Task: estimate the DFT (r2SCAN) result for Si at the Mo/TiN coincidence phase boundary, (110) plane of Mo against the N-terminated (111) plane of TiN (1 solute per 0.98 nm², 14:13 surface unit cell match, twist angle 0.8°, TiN strain 0.2% and -2.7%) (remark: this method missed its lab check; an idealized interface, with no sites tried inside the TiN; the fracture surfaces are metastable).
Answer: Rice-Wang ΔW_sep per solute, solute retained on the cleaved TiN surface (< 0 embrittling) -1.35 eV and change in interfacial work of separation ΔW_sep per area, solute on the TiN side after fracture -0.22 J/m^2

Task: estimate the DFT (r2SCAN) result for P substituting for Si at the Σ9 (221)[1-10] symmetric tilt grain boundary in fluorite CoSi2 (A = 1.27 nm² per solute) (remark: not checked against measurements).
Answer: free-surface minus interface segregation energy per solute atom (Rice-Wang, negative = embrittling), with the most stable site on either fracture surface -0.49 eV, change in work of separation per unit area (solute at its most stable site on either fracture surface) -0.06 J/m^2 and fracture-surface segregation energy, lowest over the sites of both surfaces, relative to substitutional solute in bulk CoSi2 (negative = attractive) -0.83 eV

Task: estimate the DFT (r2SCAN) result for Cu at the Mo(110)/α-Al2O3(0001) coincidence interface with Al-terminated α-Al2O3 (1 solute per 0.77 nm², 11:4 surface unit cell match, twist angle 7.1°, Al2O3 strain 2.4% and -3.9%) (remark: this method missed its lab check; an idealized interface, with no sites tried inside the Al2O3; the cell's two interfaces act on each other across the thin layer).
Answer: change in Griffith work of interfacial separation per solute atom (Rice-Wang, negative if embrittling), solute on the molybdenum fracture surface -0.08 eV and Δ(2γ_int), solute on the Mo fracture surface -0.02 J/m^2

Q: What does DFT (r2SCAN) give for B at the coincidence boundary between Rh (111) and TiN (001) (1 solute per 1.00 nm², 16:11 surface unit cell match, twist angle 4.3°, TiN strain 2.4% and -0.8%) (remark: this method missed its lab check; an idealized interface, with no sites tried inside the TiN; the host has moments that may be an artifact)?
A: The change in Griffith work of interfacial separation per solute atom (Rice-Wang, negative if embrittling), solute on the rhodium fracture surface is 0.70 eV and the Δ(2γ_int), solute on the Rh fracture surface is 0.11 J/m^2.

Q: What does DFT (r2SCAN) give for Ni-for-Si substitution at the (011) twin interface in TiSi2 with the C54 structure (areal solute density 1/1.13 nm⁻², indices referred to a cell with a < b < c) (remark: not checked against measurements; the fracture surfaces are metastable)?
A: The free-surface minus interface segregation energy per solute atom (Rice-Wang, negative = embrittling), with the most stable site on either fracture surface is -0.67 eV, the change in work of separation per unit area (solute at its most stable site on either fracture surface) is -0.09 J/m^2 and the fracture-surface segregation energy, lowest over the sites of both surfaces, relative to substitutional solute in bulk TiSi2 (negative = attractive) is -1.22 eV.

Task: estimate the RPBE result for Ti substituting for Al at the Σ3 (112)[1-10] symmetric tilt grain boundary in CsCl-type NiAl (one solute atom per 0.80 nm²) (remark: not checked against measurements).
Answer: free-surface minus interface segregation energy per solute atom (Rice-Wang, negative = embrittling), with the most stable site on either fracture surface -0.04 eV

Task: estimate the RPBE result for Cl substituting for Co at the coincidence interface of Si-terminated CoSi2(111) with Si-terminated 3C-SiC(111) (one solute atom per 1.10 nm², matched at 9:13 surface cells, rotated by 13.9°, SiC strained by 1.5% and 1.5%) (remark: the same calculation in r2SCAN missed its lab check; an idealized interface, with no sites tried inside the SiC; a lower, rearranged form isn't counted).
Answer: Rice-Wang ΔW_sep per solute, solute retained on the cleaved CoSi2 surface (< 0 embrittling) -2.93 eV

Q: What does DFT (PBEsol) give for C11b MoSi2 with Mn substituted on Si sites at the (112)[1-10] symmetric tilt grain boundary (A = 0.82 nm² per solute) (remark: not checked against measurements)?
A: The free-surface minus interface segregation energy per solute atom (Rice-Wang, negative = embrittling), with the most stable site on either fracture surface is 0.34 eV.

Task: estimate the DFT (PBEsol) result for fluorine at the coincidence-lattice interface of molybdenum (110) with the tantalum-terminated (0001) face of WC-type TaN (1 solute per 1.05 nm², 15:14 surface unit cell match, twist angle 0.4°, TaN strain 1.4% and -0.7%) (remark: the same calculation in r2SCAN missed its lab check; an idealized interface, with no sites tried inside the TaN).
Answer: change in Griffith work of interfacial separation per solute atom (Rice-Wang, negative if embrittling), solute on the molybdenum fracture surface -3.62 eV

Q: What does DFT (PBEsol) give for Ni at the bcc Mo Σ9 (114)[1-10] symmetric tilt GB (A = 0.84 nm² per solute) (remark: only its sign in r2SCAN was checked against measurements)?
A: The free-surface minus interface segregation energy per solute atom (Rice-Wang, negative = embrittling), with the most stable site on either fracture surface is -0.03 eV.

Task: estimate the RPBE result for Cu→Al substitution (Cu in place of Al) at the Σ3 (111)[1-10] symmetric tilt GB in CsCl-structure RhAl (A = 0.61 nm² per solute) (remark: not checked against measurements; the fracture surfaces are metastable).
Answer: solute-induced change in the work of separation per solute atom in the Rice-Wang model, solute staying where cleavage leaves it (negative = embrittling) 0.36 eV

Task: estimate the DFT (PBEsol) result for hydrogen at the [1-10] tilt Σ3 (112) symmetric coincidence-site-lattice grain boundary in BCC W (A = 0.74 nm² per solute) (remark: only its sign in r2SCAN was checked against measurements).
Answer: free-surface minus interface segregation energy per solute atom (Rice-Wang, negative = embrittling), with the most stable site on either fracture surface -1.19 eV